Simulation summary

tantalum trialuminide (I4/mmm) (D022 structure, uniaxial tension along [001] at a constant hydrostatic pressure of 8 GPa, all other stress components relaxed, stress and strain measured from the hydrostatic state) was studied in DFT (r2SCAN), where its separation of the tantalum–aluminum neighbours most extended by the load at 12.5% applied tensile strain equals 2.994 Å and its separation of the tantalum–aluminum neighbours most extended by the load at 15% applied tensile strain equals 3.033 Å.